Q: What does r²SCAN on HSE06 geometries give for an interstitial Rh atom (Rh$_{i}$) in wurtzite gallium mononitride (charge +1, spin 1, about C3v symmetry, nucleus: Ga with 4 N at 1.92 to 2.02 Å and 1 Rh at 2.60 Å, 2.6 Å from the atom with the most spin, mean of 3 alike)?
A: The C$_Q$(⁶⁹Ga) is -17.8 MHz and the atomic spin population (Voronoi partitioning) is -0.004 electrons.